{"formula": "Ti₂GeO₆", "sg": "C2", "xc": "rigid-ion Morse (force field)", "remark": "doubtful", "transverse elastic wave velocity in the polycrystal [km s⁻¹]": 2.659, "θ_D from elastic constants [K]": 339.1}
{"formula": "InGa2AlP4", "sg": "Pm", "xc": "PBE", "mass per unit volume [g/cm3]": 3.788, "average distance from each atom to its closest neighbor [angstrom]": 2.405, "lattice parameter a [angstrom]": 6.881, "unit cell dimension b [angstrom]": 3.971, "unit-cell parameter c [angstrom]": 6.892, "conventional unit cell angle β [degrees]": 109.4}
{"formula": "6H-cadmium iodide", "sg": "P3̄m1", "case": "2D form, 4 layers", "xc": "vdW-DF", "calculated band-gap energy [eV]": 2.25, "experiment": "bulk CdI2 (phase not stated): band gap 3.48 eV"}
{"formula": "In₅GaTe₃Se₃", "sg": "Cm", "case": "2D form, 2 layers", "xc": "vdW-DF-C09", "remark": "doubtful", "E_vac − E_CBM [eV]": 4.19}